First-principles data

BLYP gives tetragonal MnNi intermetallic in P4/mmm, tetragonal (remark: in its own antiferromagnetic order) a magnetic moment of 0.00 μB per atom.
r2SCAN0 gives monoclinic sodium vanadium oxide (NaV<sub>2</sub>O<sub>4</sub>) in C2/c, monoclinic a calculated min. direct gap of 2.24 eV.
r2SCAN with independent particles and HSE06's gap, where absorption reaches 1 per μm gives rhombohedral boron subphosphide (B<sub>6</sub>P) in R-3m, rhombohedral (using the r²SCAN-relaxed structure) (remark: by direct transitions alone, 1.00 eV above the indirect gap) a calculated E<sub>g</sub> (optical) of 4.22 eV. As measured, it has a band gap of 3.4 eV (rhombohedral, 298 K, indirect).
revPBE gives thortveitite-type manganese(II) pyrophosphate a calculated min. direct gap of 2.77 eV.